When B4P2AsSb in R3m (at 12 GPa) is calculated with vdW-DF2, the calculated smallest valence-to-conduction band gap at the same k-point is 2.085 eV.
When 1T-HfS2 in P-3m1 is calculated with GAM, the calculated smallest valence-to-conduction band gap at the same k-point is 2.123 eV.
We ran r2SCAN+D3(BJ)-ATM on rhombohedral CsTlO$_{2}$ in R$\bar{3}$m (-2.25% biaxial strain in the (0001) plane) and found that its calculated smallest valence-to-conduction band gap at the same k-point is 1.751 eV.
When rhombohedral BaSeSO$_{6}$ in R3 (+1.6% biaxial strain in the (0001) plane, other dimensions held) is calculated with HSE06+D3 (remark: doubtful: a control may not isolate what it is meant to, or may not be quite as described), the calculated smallest valence-to-conduction band gap at the same k-point is 5.526 eV, the energy relative to the unstrained structure is 1.230 meV atom⁻¹ and the average in-plane stress (tensile positive) is 0.965 GPa.